Calculated properties

Ti₃Ru₄Si in R3̄m, element: Ru by r²SCAN, initial state alone → average Ru 3d5/2 binding energy in the initial-state approximation 279.42 eV, largest initial-state Ru 3d5/2 core-level shift between any two sites 0.09 eV